First-principles data

HISS+SOC predicts that ordered Zr₁.₅Ti₀.₅CPb [P3m1] has a volume of 17.4 Å³/atom.
PET-OMAD-S (machine-learned potential) predicts that K2PdS2 [Pbam] has a shear modulus (Hill average) of 16.20 GPa, a Young's modulus (Hill average) of 41.98 GPa, an energy relative to the Immm structure of 26.75 meV/atom, a Poisson's ratio (Hill average) of 0.296, a longitudinal speed of sound in a polycrystal of 4.018 km/s and a transverse speed of sound in a polycrystal of 2.163 km/s.
HSE12s gives MgV₅O₁₂ [C2] (+1% uniaxial strain along [100]) a net magnetic moment of 0.17 μB/atom.
PBEsol predicts that Ti2RuRhCo2Al2 [P-4m2] has a formation energy of -0.77 eV/atom.
HSE06 predicts that β-Nb₂C (+1.12% shear strain between [11-20] and [1-100]) has a density of states within about 0.2 eV of the Fermi level of 0.295 states/eV per atom.
PET-OMat-S (machine-learned potential) gives NbAu₂ [Immm] a bulk modulus of 166 GPa.
PBEsol gives FeZn₆ [Fm3̄m] (+3% biaxial strain in the (111) plane) an energy relative to the unstrained cell of 15.16 meV/atom and a mean in-plane stress, positive in tension of 5.583 GPa.
PET-MAD-S 1.6+D3(BJ) (machine-learned potential) predicts that Na₂HI [P4/mmm] has a shear modulus (Hill average) of 12.15 GPa, a Young's modulus (Hill average) of 30.44 GPa, an elastic constant C11 of 40.79 GPa, an elastic constant C12 of 15.21 GPa, an elastic constant C13 of 6.27 GPa and an elastic constant C33 of 47.68 GPa.